{"compound": "Mn substituting for Al at the Σ9 (221)[1-10] symmetric tilt grain boundary in CsCl-type RuAl", "system": "one solute atom per 0.80 nm²", "method": "PBEsol", "remark": "not checked against measurements", "energy change on moving the solute from a substitutional site in bulk RuAl to the most stable segregation site [eV]": 0.07}